crystal, space group, method, result
cubic SnSi3Ge4, #215, GFN1-xTB (tight binding), VRH shear modulus G 31.86 GPa; polycrystalline Young's modulus (Hill) 83.69 GPa; elastic tensor component C11 107.3 GPa; elastic tensor component C12 58.51 GPa; elastic tensor component C44 38.11 GPa; polycrystalline Poisson's ratio ν (Hill average) 0.313
FeCoPtNi, Pm, EAM (force field), VRH shear modulus G 50.13 GPa; polycrystalline Young's modulus (Hill) 137.5 GPa; polycrystalline Poisson's ratio ν (Hill average) 0.371; vL (polycrystal) 4.340 km s⁻¹; transverse wave speed cT in a polycrystalline solid 1.963 km s⁻¹; elastic Debye temperature θD 289.8 K
tetragonal Li6O2ClBr, #123, DFT-PBEsol, VRH shear modulus G 40.02 GPa; polycrystalline Young's modulus (Hill) 96.35 GPa; elastic tensor component C11 96.53 GPa; elastic tensor component C12 33.60 GPa; elastic tensor component C13 32.96 GPa
SnSrHf2O6, Pmm2, DFT-PBE, VRH shear modulus G 57.35 GPa; polycrystalline Young's modulus (Hill) 149.5 GPa; polycrystalline Poisson's ratio ν (Hill average) 0.303; vL (polycrystal) 5.184 km s⁻¹; transverse wave speed cT in a polycrystalline solid 2.756 km s⁻¹
MoW2N3, P-62c, PET-MAD-S 1.6 (machine-learned potential), VRH shear modulus G 128.6 GPa; polycrystalline Young's modulus (Hill) 340.8 GPa; elastic tensor component C11 509.4 GPa; elastic tensor component C12 202.1 GPa; elastic tensor component C13 228.7 GPa; elastic tensor component C33 609.8 GPa
orthorhombic KRbFe4As4, #65, SevenNet-l3i5 (machine-learned potential), VRH shear modulus G 21.88 GPa; polycrystalline Young's modulus (Hill) 57.03 GPa
rhombohedral TiCoCl6, #146, rVV10, VRH shear modulus G 11.18 GPa; polycrystalline Young's modulus (Hill) 28.39 GPa; elastic tensor component C11 48.79 GPa; elastic tensor component C12 16.99 GPa; elastic tensor component C13 7.15 GPa; elastic tensor component C33 31.99 GPa
AlGa2PAs2, Imm2, GFN1-xTB (tight binding), VRH shear modulus G 32.14 GPa; polycrystalline Young's modulus (Hill) 81.64 GPa; polycrystalline Poisson's ratio ν (Hill average) 0.270; empirically estimated Vickers hardness 4.853 GPa; vL (polycrystal) 4.913 km s⁻¹; transverse wave speed cT in a polycrystalline solid 2.757 km s⁻¹
Mg6SSe4Te, P3m1, MACE-MPA-0 (machine-learned potential), VRH shear modulus G 16.33 GPa; polycrystalline Young's modulus (Hill) 43.78 GPa; elastic tensor component C11 69.38 GPa; elastic tensor component C12 37.94 GPa; elastic tensor component C13 31.90 GPa; elastic tensor component C33 69.28 GPa
cubic LiBaCl3, #221, SevenNet-0+D3(BJ) (machine-learned potential), VRH shear modulus G 18.77 GPa; polycrystalline Young's modulus (Hill) 48.59 GPa; elastic tensor component C11 68.47 GPa; elastic tensor component C12 24.94 GPa; elastic tensor component C44 17.00 GPa; polycrystalline Poisson's ratio ν (Hill average) 0.295
trigonal Cd2AsCl, #156, PET-OMat-S (machine-learned potential), VRH shear modulus G 8.05 GPa; polycrystalline Young's modulus (Hill) 21.70 GPa; elastic tensor component C11 55.47 GPa; elastic tensor component C12 35.26 GPa; elastic tensor component C13 11.17 GPa; elastic tensor component C33 23.13 GPa
trigonal Ga3PAs2, #156, GFN1-xTB (tight binding), VRH shear modulus G 30.52 GPa; polycrystalline Young's modulus (Hill) 78.40 GPa; elastic tensor component C11 106.1 GPa; elastic tensor component C12 43.89 GPa; elastic tensor component C13 33.49 GPa; elastic tensor component C33 111.6 GPa
trigonal TaHf2Si3C6, #156, PET-MAD-S 1.6 (machine-learned potential), VRH shear modulus G 88.62 GPa; polycrystalline Young's modulus (Hill) 229.3 GPa; elastic tensor component C11 345.7 GPa; elastic tensor component C12 98.74 GPa; elastic tensor component C13 91.11 GPa; elastic tensor component C33 421.4 GPa
rhombohedral Ga3In2P5, #160, GFN1-xTB (tight binding), VRH shear modulus G 33.98 GPa; polycrystalline Young's modulus (Hill) 87.96 GPa; elastic tensor component C11 118.9 GPa; elastic tensor component C12 47.73 GPa; elastic tensor component C13 42.43 GPa; elastic tensor component C33 139.4 GPa
trigonal Cd5HgTe6, #156, DFT-PBEsol, VRH shear modulus G 13.67 GPa; polycrystalline Young's modulus (Hill) 36.93 GPa; elastic tensor component C11 60.71 GPa; elastic tensor component C12 34.41 GPa; elastic tensor component C13 27.50 GPa
monoclinic Ir2PtPdSi4, #6, PET-MAD-S 1.6 (machine-learned potential), VRH shear modulus G 101.5 GPa; polycrystalline Young's modulus (Hill) 256.1 GPa; polycrystalline Poisson's ratio ν (Hill average) 0.262; vL (polycrystal) 5.255 km s⁻¹; transverse wave speed cT in a polycrystalline solid 2.983 km s⁻¹; elastic Debye temperature θD 404.6 K